| Crystal | System | Functional | Remark | Adsorption energy before reaction (negative if bound) [eV] | Reaction energy (from the separated reactants to the separated products) [eV] | Reaction energy (from the separated reactants to the adsorbed products, before desorption) [eV] | Desorption energy of the gaseous product [eV] |
|---|---|---|---|---|---|---|---|
| α-cristobalite SiO2(101) surface with 4.9 single silanol groups/nm² | reaction Al-O-H* + InMe3 → Al-O-InMe2* + CH4 (next cycle's ligand exchange; following O-H* + AlMe3 → O-AlMe2* + CH4 and then O-AlMe2* + H2O → O-AlMe(OH)* + CH4 and then O-AlMe(OH)* + H2O → O-Al(OH)2* + CH4; the grafted Al is bonded to one O and one OH of the surface), 1.63 nm² cell | RPBE//r2SCAN+rVV10 | not checked against measurements; the reference surface relaxed to a lower form; the starting fragment isn't quite the equation's | -0.23 | -1.63 | -1.54 | -0.09 |